Computed values

PBEsol gives rhombohedral GaAl₃O₆ (R3̄) (R3̄-ordered, unlike-pair fraction 29%) a ΔE relative to the R3 configuration of 1.462 meV atom⁻¹. PBEsol predicts that rhombohedral Al₃ScO₆ (R32) (R32-ordered, unlike-pair fraction 38%) has a ΔE relative to the R3 configuration of 4.887 meV atom⁻¹. PBE+D3(BJ) predicts that rhombohedral Ga₃InO₆ (R3̄) (R3̄-ordered, unlike-pair fraction 50%) (remark: doubtful: it includes the strain energy of another functional's geometry) has a ΔE relative to the R3 configuration of 9.741 meV atom⁻¹. PBE+D3(BJ) gives rhombohedral GaIn₃O₆ (R3̄) (R3̄-ordered, unlike-pair fraction 12%) (remark: doubtful: it includes the strain energy of another functional's geometry) a ΔE relative to the R3 configuration of 8.754 meV atom⁻¹.